Simulation summary

gas-phase dissociation GaH2(OSiMe3)⁺ → GaH2 + OSiMe3⁺ (rearranged) by ωB97M-V//ωB97X-D3(BJ) (remark: not checked against measurements) → dissociation energy at 0 K 1.75 eV
F⁻ + SF<sub>4</sub>CF<sub>3</sub> dissociation channel of isolated CF<sub>3</sub>SF<sub>5</sub>⁻, parent molecule: trifluoromethylsulfur pentafluoride by ωB97M-V//ωB97X-D3(BJ) (remark: not checked against measurements) → dissociation energy at 0 K 2.47 eV
gas-phase dissociation Mo(NtBu)2Me2⁺ → Mo(NtBu)2Me⁺ + CH3 by ωB97M-V//ωB97X-D3(BJ) (remark: not checked against measurements) → dissociation energy at 0 K 1.80 eV
anion dissociation (PHCl⁻ → PH⁻ + Cl, gas phase) by ωB97M-V//ωB97X-D3(BJ) (remark: not checked against measurements) → dissociation energy at 0 K 3.85 eV
gas-phase dissociation SiMe2(NMe2)2⁺ → SiMe(NMe2)2 + CH3⁺ by ωB97M-V//ωB97X-D3(BJ) (remark: not checked against measurements) → dissociation energy at 0 K 6.43 eV
gas-phase dissociation GeMe(OH)2⁻ → GeMe(OH) + OH⁻ by ωB97M-V//ωB97X-D3(BJ) (remark: not checked against measurements) → dissociation energy at 0 K 2.85 eV
O⁻ + Mo(O)H dissociation channel of isolated MoO<sub>2</sub>H⁻ by ωB97M-V//ωB97X-D3(BJ) (remark: not checked against measurements; unsure, as CCSD(T) disagrees) → dissociation energy at 0 K 7.14 eV
the gas-phase dissociation PO2Cl⁺ → POCl⁺ + O by ωB97M-V//ωB97X-D3(BJ) (remark: not checked against measurements) → dissociation energy at 0 K 3.77 eV